{"formula": "4H-silicon carbide", "case": "Au in an interstitial position", "xc": "HSE06", "remark": "a lower state may be missing; the guest may have taken a host atom's site; a further charge may be stable; this method missed its lab check", "highest thermodynamically stable charge state [e]": 2}